Simulation summary

At the r2SCAN level, Zr2RhZn16 (R3m, No. 160) shows a modulus of rigidity of 61.1 GPa, a modulus of elasticity of 156 GPa, a Poisson's ratio ν of 0.28, a D_calc of 7.94 g cm⁻³, a bulk modulus −V(∂P/∂V) of 116 GPa and a universal elastic anisotropy index of 0.04.

At the r2SCAN level, La2MgIn (P4/mmm, No. 123) shows a modulus of rigidity of 21.1 GPa, a modulus of elasticity of 54.2 GPa, a Poisson's ratio ν of 0.29, a D_calc of 5.54 g cm⁻³, a bulk modulus −V(∂P/∂V) of 42.5 GPa and a universal elastic anisotropy index of 3.7.

At the r2SCAN level, SrGeN2 (I-42d, No. 122) shows a modulus of rigidity of 62.0 GPa, a modulus of elasticity of 159 GPa, a Poisson's ratio ν of 0.28, a D_calc of 5.45 g cm⁻³, a bulk modulus −V(∂P/∂V) of 112 GPa and a universal elastic anisotropy index of 1.2.

According to r2SCAN, Zr3Rh2Ga4 (P-6, No. 174) has a modulus of rigidity of 52.7 GPa, a modulus of elasticity of 141 GPa, a Poisson's ratio ν of 0.34, a D_calc of 8.14 g cm⁻³, a bulk modulus −V(∂P/∂V) of 146 GPa and a universal elastic anisotropy index of 2.2.

According to r2SCAN, Ti3TaFe (C2/m) has a modulus of rigidity of 53.4 GPa, a modulus of elasticity of 141 GPa, a Poisson's ratio ν of 0.32, a D_calc of 8.04 g cm⁻³, a bulk modulus −V(∂P/∂V) of 134 GPa and a universal elastic anisotropy index of 0.50.

According to r2SCAN+rVV10, HfSnS4 (P2/m, No. 10) has a modulus of rigidity of 22.2 GPa, a modulus of elasticity of 55.2 GPa, a Poisson's ratio ν of 0.24, a D_calc of 5.14 g cm⁻³, a bulk modulus −V(∂P/∂V) of 26.4 GPa and a universal elastic anisotropy index of 4.9.

At the r2SCAN level, Nb4SnGeC2 (P-6m2) shows a modulus of rigidity of 86.0 GPa, a modulus of elasticity of 223 GPa, a Poisson's ratio ν of 0.30, a D_calc of 8.06 g cm⁻³, a bulk modulus −V(∂P/∂V) of 183 GPa and a universal elastic anisotropy index of 0.78.

According to r2SCAN, LaTiNbGe2 (I-4m2, No. 119) has a modulus of rigidity of 54.5 GPa, a modulus of elasticity of 139 GPa, a Poisson's ratio ν of 0.28, a D_calc of 6.79 g cm⁻³, a bulk modulus −V(∂P/∂V) of 105 GPa and a universal elastic anisotropy index of 1.5.

According to r2SCAN, TaRuSi (Pnma, No. 62) has a modulus of rigidity of 118 GPa, a modulus of elasticity of 307 GPa, a Poisson's ratio ν of 0.30, a D_calc of 11.8 g cm⁻³, a bulk modulus −V(∂P/∂V) of 259 GPa and a universal elastic anisotropy index of 0.19.

At the r2SCAN level, Pb2UTeO8 (P2_1/c, No. 14) shows a modulus of rigidity of 44.1 GPa, a modulus of elasticity of 111 GPa, a Poisson's ratio ν of 0.26, a D_calc of 8.41 g cm⁻³, a bulk modulus −V(∂P/∂V) of 75.5 GPa and a universal elastic anisotropy index of 0.91.

At the r2SCAN level, CaZnAsF (P4/nmm, No. 129) shows a modulus of rigidity of 34.4 GPa, a modulus of elasticity of 87.8 GPa, a Poisson's ratio ν of 0.28, a D_calc of 4.78 g cm⁻³, a bulk modulus −V(∂P/∂V) of 65.2 GPa and a universal elastic anisotropy index of 0.71.

According to r2SCAN, La3ZrIn12 (P4/mmm) has a modulus of rigidity of 29.4 GPa, a modulus of elasticity of 75.7 GPa, a Poisson's ratio ν of 0.29, a D_calc of 7.57 g cm⁻³, a bulk modulus −V(∂P/∂V) of 59.4 GPa and a universal elastic anisotropy index of 0.00.

At the r2SCAN level, Ca2Pd6Si3 (P-62m, No. 189) shows a modulus of rigidity of 41.5 GPa, a modulus of elasticity of 111 GPa, a Poisson's ratio ν of 0.34, a D_calc of 6.89 g cm⁻³, a bulk modulus −V(∂P/∂V) of 114 GPa and a universal elastic anisotropy index of 0.10.

At the r2SCAN level, Sr2MgPd3Zn4 (P-4m2) shows a modulus of rigidity of 19.1 GPa, a modulus of elasticity of 52.4 GPa, a Poisson's ratio ν of 0.37, a D_calc of 6.35 g cm⁻³, a bulk modulus −V(∂P/∂V) of 65.8 GPa and a universal elastic anisotropy index of 1.1.

According to r2SCAN, La2ScTaO7 (Imma) has a modulus of rigidity of 89.8 GPa, a modulus of elasticity of 229 GPa, a Poisson's ratio ν of 0.28, a D_calc of 6.73 g cm⁻³, a bulk modulus −V(∂P/∂V) of 170 GPa and a universal elastic anisotropy index of 0.04.

According to r2SCAN, Pd2Pt4Cu (C2/m, No. 12) has a modulus of rigidity of 64.0 GPa, a modulus of elasticity of 176 GPa, a Poisson's ratio ν of 0.37, a D_calc of 17.1 g cm⁻³, a bulk modulus −V(∂P/∂V) of 230 GPa and a universal elastic anisotropy index of 0.69.